1. a single Au adatom on Cu(110) under 3% of biaxial tension: PBEsol (remark: the same calculation in r2SCAN+rVV10 missed its lab check on metal adatoms) E_ads (vs. isolated atom, negative = bound) -3.986 eV
2. one adsorbed Mg atom on an Ta(110) substrate: PBEsol (remark: the same calculation in r2SCAN+rVV10 missed its lab check on metal adatoms) E_ads (vs. isolated atom, negative = bound) -2.177 eV